adsorbate-free Si(100)-p(2×2), buckled dimers, etch step CF4(g) → CF3 (on 1 Si) + F (on 1 Si) (CF4 breaking its C-F bond), 1.18 nm² cell
functional: rev-vdW-DF2//r2SCAN+rVV10
remark: not checked against measurements; a lower path may exist
barrier height measured from the adsorbed state: 1.04 eV
transition state energy with respect to the separated reactants: 0.88 eV
activation energy of the reverse reaction: 3.56 eV
overall barrier height, max(E_j − E_i) for state j after state i: 1.04 eV

silanol-terminated SiO2(101) in the α-cristobalite structure, α_OH = 4.9 OH/nm² (single silanols only), reaction O-Ru(EtCp)* + N2H4 → O-Ru(NHNH2)* + EtCpH (co-reactant's ligand exchange; following O-H* + Ru(EtCp)(dmpd) → O-Ru(EtCp)* + Hdmpd; the grafted Ru is bonded to one O and one OH of the surface; dmpd = 2,4-dimethylpentadienyl), 1.63 nm² cell
functional: HSE06-D3(BJ)//r2SCAN+rVV10
remark: r2SCAN+rVV10 missed its lab check on barriers; a spin crossing wasn't calculated; the reference surface relaxed to a lower form
ΔE‡ (from the adsorbed state): 1.97 eV
E_TS relative to separated reactants: 0.52 eV
reverse barrier relative to an intermediate state: 1.09 eV
energetic span δE, max(E_j − E_i) with state j after state i, desorption included: 3.75 eV

otherwise bare Ge(001)-(2×1), reaction Cl* + H* → HCl(g) (recombinative desorption) at the two atoms of one dimer (Ge-Cl and Si-H), 2.56 nm² cell
functional: HSE06-D3(BJ)//r2SCAN+rVV10
remark: r2SCAN+rVV10 missed its lab check on barriers; the saddle may be that of another motion
reaction barrier: 2.03 eV
reverse barrier relative to an intermediate state: 1.24 eV
energetic span δE, max(E_j − E_i) with state j after state i, desorption included: 2.23 eV

β-Si3N4(0001) substrate with reactive-site densities of 6.0 NH2/nm² and 6.0 NH/nm², reaction N-SiH2I* + NH3 → N-SiH2(NH2)* + HI (co-reactant's ligand exchange; following N-H* + SiH2I2 → N-SiH2I* + HI; the grafted Si is bonded to one NH of the surface), 1.50 nm² cell
functional: ωB97M-V//r2SCAN+rVV10 with a CCSD(T) cluster correction
remark: r2SCAN+rVV10 missed its lab check on barriers
ΔE‡ (from the adsorbed state): 0.45 eV
E_TS relative to separated reactants: 0.15 eV
ΔE‡_rev (adsorbed products): 0.57 eV
energetic span δE, max(E_j − E_i) with state j after state i, desorption included: 0.85 eV